Simulation summary

With PBEsol, we obtain for Ca₂Ge₃O₈ (space group C2/m) a formation energy of -2.30 eV per atom.
Calculations on Nb3AlN (space group Cmcm) with PET-MAD-S 1.6 (machine-learned potential) yield a lowest optical phonon at the zone centre (negative if imaginary) of 114.3 cm⁻¹.
With HSE06+D3(BJ), we obtain for C17H22O5S (space group P1) a calculated band gap of 4.49 eV.
With LDA, we obtain for RuCo2NiGe2 (space group P3m1) an elastic constant C44 of 50.92 GPa and a largest spin moment on one atom of 0.312 μB.
Calculations on TaAlW₂Mo₂ (space group I4/mmm) with PET-OMat-S (machine-learned potential) yield a bulk modulus of 224 GPa.
With r2SCAN, we obtain for zinc telluride (ZnTe) (space group P6₄22) (-1.2% biaxial strain in the (11-20) plane) a hole mass (harmonic mean over directions) of 0.193 m_e, an energy relative to the unstrained cell of 2.759 meV/atom and a mean in-plane stress, positive in tension of -1.382 GPa. In the lab, unstrained ZnTe (F-43m) shows a hole mass of 0.6 m_e (300 K).
Calculations on RbMnBiCl6 (space group P312) (on the lattice of CsMnBiCl6) with PBEsol yield a net magnetic moment of 0.56 μB per atom.
Calculations on Na2Zn2BiAs (space group P-4m2) with SevenNet-l3i5 (machine-learned potential) (remark: doubtful: the cell is unstable against strain in DFT) yield an elastic constant C11 of 29.73 GPa, an elastic constant C12 of 27.06 GPa, an elastic constant C13 of 19.30 GPa, an elastic constant C33 of 47.12 GPa and an elastic constant C44 of -8.62 GPa.
Calculations on W₂Si (space group P3̄1m) (-1% biaxial strain in the (0001) plane) with PBEsol yield a density of states within about 0.2 eV of the Fermi level of 0.425 states/eV per atom, an energy relative to the unstrained cell of 1.195 meV/atom and a mean in-plane stress, positive in tension of -0.973 GPa.
Calculations on lead dioxide (PbO₂) (space group Pnma) with r2SCAN yield a density of states within about 0.4 eV of the Fermi level of 0.554 states/eV per atom.
With PBEsol, we obtain for MoPtAu (space group Cmmm) a density of states within about 0.2 eV of the Fermi level of 0.711 states/eV per atom, a shear modulus (Hill average) of 87.53 GPa, a Young's modulus (Hill average) of 234.3 GPa, a Poisson's ratio (Hill average) of 0.338, a longitudinal speed of sound in a polycrystal of 4.548 km/s and a transverse speed of sound in a polycrystal of 2.248 km/s.
With r2SCAN+D3(BJ), we obtain for S (space group I4/mmm) a lattice constant a of 3.049 Å, a lattice constant c of 9.493 Å, a density of 2.414 g/cm³ and a mean distance to the nearest neighbour of 1.879 Å. Experiment gives S (rhombic α, Fddd) a density of 2.07 g/cm³ (293 K).
Calculations on ordered In₀.₅Ga₀.₅BP₂ (space group P1) with PET-OMat-S (machine-learned potential) yield a bulk modulus of 99 GPa.
Calculations on ScCoTiSi2 (space group C2/m) (+1% biaxial strain in the (100) plane) with SCAN+rVV10 yield a density of states within about 0.2 eV of the Fermi level of 0.542 states/eV per atom.
With r2SCAN+D4, we obtain for C₁₄H₁₈Br₂At₂N₂ (space group P1̄) a calculated smallest direct gap of 2.651 eV.
With HSE06+D3, we obtain for MgSn₂O₃ (space group C2/m) (-3% biaxial strain in the (001) plane) a calculated smallest direct gap of 2.505 eV, a hole mass (harmonic mean over directions) of 0.845 m_e, an energy relative to the unstrained cell of 17.05 meV/atom and a mean in-plane stress, positive in tension of -5.584 GPa.
Calculations on IGZO (InGaZnO₄) (space group R3m) with PBEsol (remark: doubtful) yield a static dielectric constant of 11.3.
Calculations on Al₂Si₂O₇ (space group P2₁/m) with DD-r2SCANH yield a calculated smallest direct gap of 8.347 eV.
With MACE-MPA-0 (machine-learned potential), we obtain for CaZrPI (space group R3m) (remark: without LO-TO splitting) a highest zone-center phonon frequency of 297 cm⁻¹.
Calculations on fcc rhodium with r2SCAN+SOC yield a calculated band gap of 0.00 eV. In experiments on it, the band gap is 0 eV (a metal, no gap).
Calculations on CsMg₃ZnSbAs₂ (space group Pmm2) with PBEsol yield a hole mass (harmonic mean over directions) of 0.300 m_e.
Calculations on Tl2S (space group P-3m1) (on the lattice of Tl2Se) with MS2 yield a density of states within about 0.2 eV of the Fermi level of 0.020 states/eV per atom.
With LDA, we obtain for orthorhombic SiSe2 (space group Ibam) (-1.5% biaxial strain in the (001) plane) a lowest optical phonon at the zone centre (negative if imaginary) of 55.22 cm⁻¹.
Calculations on Zr₂VS₂Se₄ (space group P3m1) with r2SCAN+D3(BJ) yield a net magnetic moment of 0.12 μB per atom.